rev-vdW-DF2 predicts that the reaction N2H4* → 2 NH2* on Ru(0001) precovered with 5.9 NH per nm² (1.02 nm² cell) (remark: not checked against measurements; the layer rearranges into a lower form than its reference) has an energy change of the surface reaction, each species adsorbed on its own of -1.72 eV.